r2SCAN meta-GGA gives the 13 O atoms (those within 4 Å of the defect) at interstitial H (charge -1; as H on metal; nearest metals Zn at 1.7 Å, In at 1.9 Å, Ga at 2.9 Å, In at 3.1 Å and Ga at 3.5 Å) in amorphous InGaZnO4 generated with a cooling rate of 270 K/ps (remark: not checked against measurements; a learned potential made the glass; usually not the lowest form at this charge; includes a lasting rearrangement of the glass; without the cell's charged background, about 0.2 eV higher per unit of positive charge) a site-averaged initial-state O 1s CLBE shift relative to the same sites without the defect of -0.10 eV.

transition-state theory on HSE06-D3(BJ)//r2SCAN+rVV10 gives the reaction Si2H6(g) → Si2H5* + H* (dissociative adsorption) at the two atoms of one dimer (bare Si and bare Si) on otherwise H-saturated Si(001)(2×1) (2.36 nm² cell) (remark: r2SCAN+rVV10 missed its lab check on barriers) a log10 of the gas-surface reaction rate in s⁻¹ per free site at a reactant gas pressure of 1 Torr and 400 °C of 4.7, a log10 of the gas-surface reaction rate in s⁻¹ per free site at a reactant gas pressure of 1 Torr and 600 °C of 4.0, a log10 of the gas-surface reaction rate in s⁻¹ per free site at a reactant gas pressure of 1 Torr and 800 °C of 3.6, a log10 of the gas-surface reaction rate in s⁻¹ per free site at a reactant gas pressure of 1 Torr and 1000 °C of 3.4, a log10(k/s⁻¹) from the adsorbed state at 400 °C of 11.1 and a log10(k/s⁻¹) from the adsorbed state at 600 °C of 11.4.

rev-vdW-DF2 gives an adlayer of CO on Ni/Si-terminated NiSi(010) (axes b < a < c) (1.16 nm² cell) a work function of the adsorbate-covered surface at 6.9 per nm² of 5.87 eV, an adsorbate Bader charge, averaged over the adlayer, at 6.9 adsorbates/nm² of -0.74 e, a work function of the adsorbate-covered surface at 8.7 per nm² of 5.96 eV, an adsorbate Bader charge, averaged over the adlayer, at 8.7 adsorbates/nm² of -0.41 e, a work function of the adsorbate-covered surface at 10.4 per nm² of 5.80 eV and an adsorbate Bader charge, averaged over the adlayer, at 10.4 adsorbates/nm² of -0.61 e.

r2SCAN on r2SCAN+rVV10 geometries gives a Si atom (bonded to O and 3 C) of intact adsorbed SiMe3(OMe) on Ir(111), with a quarter layer of O in fcc hollows (2×2) (coverage 0.98 per nm²) (remark: a bond of the surface opens) a Q_Bader of Si (ground state) of 2.88 e, a Bader atomic charge q(Si) in the core-hole final state, hole charge counted of 2.20 e and a Bader electron gain ΔN of the adsorbate in response to core ionization (overestimates the transferred charge) of 0.32.

HSE06 (partly with r2SCAN force constants) + T-matrix and Boltzmann transport predicts that interstitial Si in zinc-blende BP in F-43m (neutral, 1e20 defects/cm³) (remark: the same calculation in r2SCAN missed its lab check; from a small supercell, whose images affect the defect strongly) has a lattice thermal conductivity at room temperature with defect scattering from force-constant changes only (defect mass neglected) of 207 W/(m·K).

r2SCAN on HSE06 geometries gives interstitial N (N_i) in bixbyite In2O3 in Ia-3 (charge +1, spin 1, about C1 symmetry, nucleus: O with 1 N at 1.25 Å and 2 In at 2.19 to 2.36 Å, part of the defect, 1.25 Å from the atom with the most spin) a ¹⁷O C_Q of -7.18 MHz and a Voronoi spin population of the atom of 0.608 electrons.

scalar-relativistic r2SCAN gives an isolated system of one neutral strontium atom and one neutral yttrium atom (lowest electronic state found, head-on collision, by centre-of-mass energy) (remark: not checked against measurements) a minimum internuclear distance at a collision energy of 1000 eV of 0.640 Å and a minimum internuclear distance at a collision energy of 3000 eV of 0.4591 Å.

CCSD(T)//ωB97X-D3(BJ) gives the gas-phase ion-pair formation e⁻ + RuCp(CO) → RuCp⁻ + CO⁺ + e⁻ (remark: not checked against measurements; some of this molecule's thresholds have a large triples correction; a ground state's spin is unsure) a thermodynamic threshold energy at 0 K of 15.79 eV.

r2SCAN+rVV10//rev-vdW-DF2 gives the reaction Si2Cl6* → SiCl2SiCl3* + Cl* on Si-terminated CoSi2(111) precovered with 2.7 Co per nm² (1.12 nm² cell) (remark: not checked against measurements; may include the slab's own magnetism; an adsorbate has partly split) an energy of reaction with all species adsorbed separately of -1.66 eV.

HSE06 ΔSCF on r2SCAN+rVV10 geometries gives an F atom (bonded to Si, and to Al of the surface) of intact adsorbed SiMe3F on amorphous Al2O3 with 7.2 OH per nm² (coverage 0.90 per nm²) (remark: not checked against measurements; one small patch, and a learned potential made the glass; the surface is metastable, as it has a lower form) a core-level F 1s binding-energy shift (relative to F bonded to Si in gaseous SiMe3F) of 0.82 eV.

rev-vdW-DF2 gives the band of the torsion of OH bonded to Si (one mode per cell) at the reacting site before the step O-HfCl3* + NH3 → O-HfCl2(NH2)* + HCl (earlier: HfCl4 binds at O-H and loses Cl as HCl) on hydroxylated (101) face of α-cristobalite SiO2 with 4.9 OH nm⁻² present as single silanols (1.6 nm² cell) (remark: such values missed their lab check in r2SCAN+rVV10) a harmonic frequency ω of 501 cm⁻¹.

PBE0-D3(BJ)/SMD//B3LYP-D4 gives HF2⁻-mediated Si–N bond breaking in the Si(NH2)3-NHSiH3 cluster model of silicon nitride in water (3 further explicit waters, etchant at 1 mol/L, associative path) (remark: this method missed its lab check; in ωB97M-V/SMD it lies below a neighboring minimum, so is no barrier from that side) a G(TS2) − G(separated reactants) for H transfer at 25 °C of 27.4 kJ mol⁻¹.

HSE06 on r2SCAN+rVV10 geometries gives the 180° domain wall on the (11-20) plane in wurtzite AlN (the armchair inversion boundary, at +5% biaxial strain across the polar axis) (remark: not checked against measurements) an areal energy density of the domain wall of 219.4 mJ/m² and an areal energy barrier for rigid domain-wall motion by one step of 168.6 mJ/m².

PBE0-D3(BJ) gives the gas-phase reaction SeH(OEt) → Se + EtOH (remark: not checked against measurements) a reaction enthalpy ΔH_r at T = 298 K of 99.1 kJ mol⁻¹ and a molar reaction entropy Δ_rS_m at 298 K and 1 bar of 118 J/(mol K).

LAK + Boltzmann transport with a constant mean free path gives Cd2Sr in Imma (r2SCAN structure, axes a < b < c) (remark: not checked against measurements) a transverse orbital magnetoresistance Δρ/ρ at Bλ = 100 T nm (averaged over three axes) of 3.1 %, a transverse orbital magnetoresistance Δρ/ρ at Bλ = 1000 T nm (averaged over three axes) of 69 %, a longitudinal orbital magnetoresistance Δρ/ρ at Bℓ = 100 T nm, averaged over three axes of 1.7 % and a longitudinal orbital magnetoresistance Δρ/ρ at Bℓ = 1000 T nm, averaged over three axes of 26 %.

HSE06 on r2SCAN geometries predicts that InGaZnO4:Ce (R3m, 25% substitution on the Ga site, [Ce] = 3.1×10²¹ cm⁻³) (crystal with Ga and Zn in separate layers, periodic array of neutral dopants, at the undoped r2SCAN lattice, no spin-orbit coupling) (remark: not checked against measurements) has a calculated undoped host band gap of 2.996 eV and a calculated bandgap from the top of the filled bands to the bottom of the empty bands in the doped cell, on the sampled k-mesh of 0.166 eV.